DFT results

Calculations on an N atom (bonded to 2 C and Hf) of intact adsorbed Hf(NMe2)4 on amorphous InGaZnO4 bearing 6.9 OH groups per square nanometer (areal coverage of 0.86 per square nanometer) with r2SCAN+rVV10 (remark: one small patch, and a learned potential made the glass; the surface is metastable, as it has a lower form) yield a N–C bond length of 1.45 angstrom, a N–Hf bond length of 2.06 angstrom and a height h above the top non-H atom of the adsorbate-free slab of 3.1 angstrom. With r2SCAN+rVV10, we obtain for an N atom (bonded to 2 C and Si, and to Hf of the surface) of intact adsorbed SiMe3(NMe2) on amorphous HfO2 bearing 6.7 OH groups per square nanometer (areal coverage of 0.84 per square nanometer) (remark: one small patch, and a learned potential made the glass) a N–C bond length of 1.48 angstrom, a N–Si bond length of 1.81 angstrom, a N(adsorbate)-Hf(surface) bond distance of 2.67 angstrom and a height h above the top non-H atom of the adsorbate-free slab of -1.0 angstrom. With r2SCAN+rVV10, we obtain for an N atom (bonded to 2 C and Si, and to Ru of the surface) of intact adsorbed SiMe3(NMe2) on bare Ru(0001) slab (areal coverage of 0.99 per square nanometer) a N–C bond length of 1.48 angstrom, a N–Si bond length of 1.82 angstrom, a N(adsorbate)-Ru(surface) bond distance of 2.35 angstrom and a height h above the top non-H atom of the adsorbate-free slab of 2.4 angstrom.